With MACE-MPA-0 (machine-learned potential), we obtain for selenium on the iodine site (Se_I) in monoclinic H₄I₂MgO₂ (space group C2/m) (sublattice concentration 1/6) an energy of substitution of 1.01 eV.